Calculated properties

With r2SCAN+rVV10, we obtain for Cs3SbSe3 (P213) a theoretical VBM–CBM gap of 2.56 eV. With vdW-DF3-opt2, we obtain for Sn5Pb5Se9S (Cm) a ρ of 7.15 g/cm³. With r²SCAN, we obtain for the (110) surface of SnZnNa2O4 (Pc) (remark: may be polar) a surface energy σ of 0.74 J m⁻². Calculations on Sc3PdCu (P4/nmm) with r²SCAN yield an enthalpy of formation of -0.45 eV/atom. With r²SCAN, we obtain for ScKSe2 (P63/mmc) a ρ of 3.85 g/cm³ and an energy of cohesion of 4.36 eV/atom. With r2SCAN+rVV10, against HSE06's band edges, we obtain for interstitial H in HgCdBe2Te4 (I-4) a donor ionization energy of 1.04 eV, an acceptor ionization energy of 0.98 eV, an ionisation energy of the defect's deepest level with respect to the closer band edge of 0.98 eV and an E_f(H_i⁺, EF = E_VBM) of 1.07 eV. With r²SCAN, we obtain for B2SO6 (P21/c) a G of 21 GPa and an E-modulus of 51 GPa. With r2SCAN+rVV10, we obtain for KLiAgSbS4 (P31) a G of 15 GPa and an E-modulus of 39 GPa. Calculations on Ni3Ca4O10 (C2/m) with r²SCAN yield a net magnetization of 0.00 μ_B/atom. With RPBE, we obtain for the (103) surface of Be3Rh4 (I4/mmm) a RPBE ΔE_ads(*N) of -0.41 eV, a RPBE ΔE_ads(*O) of -0.95 eV and a RPBE adsorption energy of N relative to that of O of 0.54 eV. Calculations on Ag8In8SbTe7S7I (P1) with HSEsol yield a volume per atom of 28.7 Å^3/atom. Calculations on Ca6Bi2S3 (C2/m) with r2SCAN+rVV10 yield a G of 21 GPa and an E-modulus of 54 GPa.